Simulation summary

Q: What does HSE06 on r2SCAN geometries (VASP) give for substitutional Sn on the Si site at the (3,1) single Shockley stacking fault on the (0001) plane in hexagonal SiC (silicon carbide) (P6<sub>3</sub>mc) (4H polytype, Zhdanov numbers counted towards the Si face, charge 0, relative to its hexagonal site in the bulk) (remark: not checked against measurements)?
A: The site energy (0.9 Å from the fault's middle towards the anion face, in cubic stacking) is 0.043 eV, the site energy (1.6 Å from the fault's middle towards the cation face, in hexagonal stacking) is 0.000 eV and the site energy (4.1 Å from the fault's middle towards the cation face, in hexagonal stacking) is -0.002 eV.